Calculated properties

At the RPBE on r2SCAN geometries level, Pt on Ti's site in amorphous Ru50Ti50 (mean over sites) (remark: the same calculation in r2SCAN missed its lab check; a learned potential made the glass; only 1 site gave a value; sites were chosen for an easy hop of the host's atom) shows an Ea(vacancy hop) − Ea(Ti self-hop), from barrier difference minus vacancy binding of 0.05 eV.
According to r²SCAN, substitutional Hf on the Ti site in amorphous Ru₅₀Ti₅₀ (mean over sites) (remark: this method missed its lab check; a learned potential made the glass; some hops don't start from their lowest state; only 1 site gave a value; sites were chosen for an easy hop of the host's atom) has an Ea(vacancy hop) − Ea(Ti self-hop), from barrier difference minus vacancy binding of -0.47 eV.